Calculated properties

We ran DFT (r2SCAN) on palladium on the aluminum site in indium aluminum phosphide InAl3P4 [P-43m, no. 215] (atomically ordered alloy) (remark: the spin is unsure) and found that its local magnetic moment on the Pd atom in charge state -2, within its PAW sphere is 0.37 μ_B.